Simulation summary

compound & case & theory & remark & Fermi contact term of the ¹¹⁹Sn hyperfine interaction [MHz] & ¹¹⁹Sn dipolar hyperfine coupling T (A∥ = a$_{iso}$ + 2T) [MHz] \\
\hline
tetragonal rutile tin(IV) oxide & Al$_{Sn}$-F$_{O}$ associate, charge +1, spin 1/2, about Cs symmetry, nucleus: Sn with 6 O at 2.06 to 2.07 Å, 4.62 Å from the atom with the most spin & r2SCAN on HSE06 geometries & the isotropic part lacks core polarization & 22.6 & 0.47 \\